DFT results

r2SCAN ΔSCF on r2SCAN+rVV10 geometries gives a surface W atom (bonded to O and 10 W, and to Si of the adsorbate; 1.1 Å below the adsorbate-free surface's top heavy atom) beside the adsorbed product of the step SiH3(NiPr2) → SiH3* + NiPr2* on W(110) with one threefold-site O atom per two top-layer W atoms (2×1 periodicity) (surface coverage 0.88 nm⁻²) (remark: its lab check passed, but had no case like this; the product may have lower forms) a W 4f7/2 binding energy (referenced to the Fermi level, calibrated to one measured line) of 31.31 eV, a W 4f7/2 binding energy shift relative to the substrate peak of -0.08 eV, an initial-state term of ΔEB(W 4f7/2) relative to the substrate line of 0.05 eV and a final-state contribution to the W 4f7/2 core-level shift relative to the substrate peak of -0.13 eV.